First-principles data

At the hybrid DFT (HSE06) level, the (010) Ca3Ag2Ge4 surface [C2/m, No. 12] (4.4 Å film) shows a WF of 3.49 eV.